When an Y-for-La substitution (Y_La) in SnFeLa2O6 [R-3, rhombohedral] (substitution level 1/6) is calculated with HSE12s (remark: not the ground state; doubtful), the calculated largest gap near EF is 3.365 eV.
We ran PET-OMAD-S (machine-learned potential) on ZnAg2La [R-3m, rhombohedral] and found that its formation enthalpy is -0.2 eV/atom.
We ran SOGGA on AlIn3N2AsP [P1, triclinic] and found that its electronic density of states near the Fermi level (within about 0.4 eV) is 0.058 states/eV per atom.
We ran r2SCAN on a K-for-Cs substitution (K_Cs) (14-fold site) in PtCs3H5 [P4/mbm, tetragonal] (substitution level 1/12) and found that its substitutional energy is 0.3 eV.
We ran PBEsol+DMFT on Fe4VTi3 [P4/mmm, tetragonal] and found that its long-time d-shell moment in the paramagnet (maximum over sites) is 0.530 Bohr magnetons and its largest instantaneous d-shell magnetic moment is 1.905 Bohr magnetons.
When the neutral C interstitial (C_i) in AuPd5 [C2/m, monoclinic] (36-atom simulation cell, Au-rich chemical potentials) is calculated with r2SCAN, the formation energy is 0.7 eV.
We ran PBEsol on a (001) slab of CrAsTe [P213, cubic] (12.5 Å thick film) and found that its conduction band minimum below the vacuum level is 4.6 eV.
When Au8Sc3Hf3 [Amm2, orthorhombic] is calculated with r2SCAN, the V/N is 19 Å3/atom.
We ran HSE06 on Pd substituting for Rh in Ca2Rh3P [R-3m] (1 in 12) and found that its electronic density of states near the Fermi level (within about 0.4 eV) is 0.347 states/eV per atom.
We ran HSE06 on Al3InNPAs2 [Pmm2] (remark: doubtful: it includes the strain energy of another functional's geometry) and found that its formation enthalpy is -0.5 eV/atom.
We ran AK13 on a Si-for-As substitution (Si_As) in ordered Ga0.875Al0.125P0.75As0.25 [Cmm2, orthorhombic] (substitution level 1/4) (remark: doubtful) and found that its total magnetic moment per cell is 0.333 Bohr magnetons and its maximum local spin moment is 0.070 Bohr magnetons.
When AuLa2 [Pnma, orthorhombic] is calculated with HSE03, the electronic density of states near the Fermi level (within about 0.4 eV) is 0.804 states/eV per atom.
We ran HSE06 on ordered Fe8In0.5Ga0.5 [C2/m, monoclinic] (remark: doubtful: it includes the strain energy of another functional's geometry) and found that its mixing energy relative to Fe8Ga and Fe8In in the I4/mmm structure is 9.380 meV atom⁻¹.
When a (11-20) slab of VO (vanadium monoxide) [R-3m, rhombohedral] (7.9 Å thick film) is calculated with r2SCAN (remark: doubtful), the surface energy σ is 0.4 J/m².
When Cu2Pt3W [P4/mmm, tetragonal] is calculated with MS-PBEl, the electronic density of states near the Fermi level (within about 0.2 eV) is 0.580 states/eV per atom.
When AgAu3Pt5Pd2 [Cm, monoclinic] is calculated with EAM (force field), the transverse elastic wave velocity in the polycrystal is 1.610 km s⁻¹ and the ΘD (elastic) is 218.2 K.
When Al3Ru2 [I4/mmm, tetragonal] is calculated with OFR2, the electronic density of states near the Fermi level (within about 0.2 eV) is 0.265 states/eV per atom.
We ran r2SCAN on a (100) slab of CaKBrI2 [P21/m, monoclinic] (17.5 Å thick film) and found that its IP is 6.6 eV.
When AuAg5Pd2Hf4 [I4mm, tetragonal] is calculated with PBEsol, the formation enthalpy is -0.4 eV/atom.
We ran r2SCAN on HfMo2Ga2 [P4/mbm] and found that its unit-cell parameter a is 6.876 Å, its c lattice constant is 3.420 Å, its density is 10.47 g/cm^3, its average nearest-neighbour interatomic distance is 2.554 Å and its minimum interatomic distance is 2.431 Å.
We ran vdW-DF2 on the (001) surface of BaAgCrTe3 [P21/m] (9.5 Å film) (remark: doubtful) and found that its work function φ is 5.2 eV.
We ran PBEsol on the neutral Nb vacancy (V_Nb) in SnNb2 [I4/mmm, tetragonal] (27-atom simulation cell, Nb-rich chemical potentials) and found that its formation energy is 2.2 eV.
We ran r2SCAN+rVV10 on a (110) slab of NiCo3Mn4 [P4/mmm, tetragonal] (10.0 Å thick film) (remark: doubtful: it includes the strain energy of another functional's geometry) and found that its surface energy σ is 2.7 J/m².
When a (110) slab of ZnCaP [C2/m, monoclinic] (7.4 Å thick film) is calculated with r2SCAN, the average nearest-neighbour interatomic distance is 2.547 Å, the distance between the top and bottom atomic planes of the slab is 6.673 Å and the minimum interatomic distance is 2.343 Å.
We ran r2SCAN on a neutral Ni-on-Ti antisite defect (Ni_Ti) in NiTiSi4 [C2/m, monoclinic] (calculated in a cell of 36 atoms) and found that its mean radial displacement of the defect's first coordination shell (positive outward) is -0.039 Å and its maximum atomic displacement in the host lattice is 0.175 Å.
When a neutral Pt self-interstitial (Pt_i) in Pt3S2Se2Te2 [C2/m, monoclinic] (27-atom supercell, elemental reference states) is calculated with TM (remark: doubtful: it includes the strain energy of another functional's geometry), the formation energy is 1.5 eV.
When Na3Sr3As2Sb [P-62m] is calculated with PBEsol, the directional harmonic mean hole mass ⟨1/mh*⟩⁻¹ is 0.283 m0.
When a (001) slab of Ag4Au4Pd [I4/mmm, tetragonal] (4.0 Å thick film) is calculated with HSE06 (remark: doubtful: it includes the strain energy of another functional's geometry), the surface energy σ is 1.0 J/m².
When HgCs [P-1, triclinic] is calculated with vdW-DF3-opt1 (remark: doubtful: it includes the strain energy of another functional's geometry), the formation enthalpy is -0.3 eV/atom.
We ran LDA on an O-for-P substitution (O_P) (site 1 of 2) in In3NPAs [Cm, monoclinic] (substitution level 1/6) (remark: doubtful: it includes the strain energy of another functional's geometry) and found that its substitutional energy is -1.8 eV.
We ran mBEEF on Fe4Nb3ZrP4 [Pm, monoclinic] and found that its V/N is 13 Å3/atom.
When a (10-10) slab of Pd7Rh2 [P-31m, trigonal] (8.2 Å thick film) is calculated with r2SCAN, the work function φ is 4.7 eV.